Computed values

Within r²SCAN, tetragonal ordered Sn0.1Ge0.9 (I-4) is found to have a density of 5.38 g cm⁻³, an E_hull (compound itself excluded from the hull) of 14 meV per atom and a crystal binding energy relative to isolated atoms of 3.79 eV atom⁻¹.

Within r2SCAN+rVV10, trigonal Pb2 Ra1 Se2 Te1 (P-3m1) is found to have a calculated minimum direct band gap of 1.23 eV.

orthorhombic Hf1 O10 Sr4 Ti2 (Cmce) was studied in HSE, where its calculated bandgap energy equals 3.48 eV.

orthorhombic Ba3 Bi1 Li1 Te2 (Cmce) was studied in r2SCAN+rVV10, where its calculated bandgap energy equals 0.53 eV.